First-principles data

Q: What does ωB97M-V/SMD//B3LYP-D4 with no outer waters give for the aqueous [Ru(C2H8N2)(H2O)4]³⁺ ion (octahedral, doublet, ligand bound by 2 amine N; ligand, in any protonation state: ethylenediamine)?
A: The IAO-derived charge on the ruthenium atom is 1.34 e, the intrinsic atomic orbital charge on the ethylenediamine ligand is 0.74 e, the IAO charge per coordinated H2O (avg.) is 0.23 e, the maximum hydrogen IAO charge is 0.458 e and the integrated spin density on Ru is 0.96.